HSE06 at r2SCAN's lattice gives a substitutional N impurity at the O site adjacent to interstitial H (N_{O}–H_{i}) in alpha-quartz silica (charge 0, C1 symmetry, local vibrational mode: the 3rd highest of 3, an asymmetric Si-N-Si stretch, in a phonon gap) (remark: its lab check passed, but had no case like this) a harmonic wavenumber of 1019 cm-1.

RPBE at r2SCAN's lattice predicts that Ga on Si's site next to interstitial C in diamond cubic Si in Fd-3m (charge 0, C2v symmetry, local vibrational mode: the highest of 2) has a harmonic wavenumber (64-site cell, one k-point) of 955 cm-1.